Calculated properties

## SiSn [Fmmm], (001) surface, 11.0 Å film, hydrogen-capped
rev-vdW-DF2 results
work function φ: 4.2 eV

## tetragonal SrAu5Ga [I-4m2, No. 119], (100) facet, 10.7 Å thin film
TASK results
work function φ: 4.3 eV

## rhombohedral CaCu2Si [R-3m, No. 166], (10-10) facet, 7.1 Å thin film
LDA results
work function φ: 4.1 eV

## tetragonal Hf5Fe4Cu [P4/mmm, No. 123], (101) facet, 6.1 Å thin film
r2SCAN results
work function φ: 3.9 eV

## tetragonal SrRhGa [P4/nmm, No. 129], (101) facet, 3.7 Å thin film
MVS results
work function φ: 3.1 eV

## trigonal V4Cr2Mn3 [P-3m1, No. 164], (11-20) facet, 8.0 Å thin film
r2SCAN results
work function φ: 4.8 eV

## Ca2Ir2In, film, in (100) orientation,, film thickness ~10 Å, plane indexed on the ordered lattice, Ba replacing the outermost Ca atoms
LDA results
work function φ: 1.4 eV

## Na2IrO4 [C2/m], (001) surface, 15.7 Å film
r2SCAN results
work function φ: 4.6 eV